formula & symmetry & functional & remark & K$_0$ [GPa] \\
\hline
Fe$_2$Pt$_3$Ni$_3$ & P4mm & PET-OMat-S (machine-learned potential) & - & 138 \\
InGaAlSb$_3$ & P3m1 & DFT-PBEsol & - & 49 \\
Li4SrSe2Br2 & P4/mmm & PET-MAD-S 1.6 (machine-learned potential) & - & 25 \\
CaMnSbBr & Pmm2 & MACE-MPA-0 (machine-learned potential) & not the ground state & 35 \\
YSn$_3$ & Pm$\bar{3}$m & PET-MAD-S 1.6 (machine-learned potential) & - & 56 \\
Mg2CrSO8 & Amm2 & CHGNet 0.3.0 (machine-learned potential) & - & 49 \\
CoPtNi & P3m1 & EAM (force field) & - & 187 \\
TaW$_2$Ti & Pmmm & EAM (force field) & - & 209 \\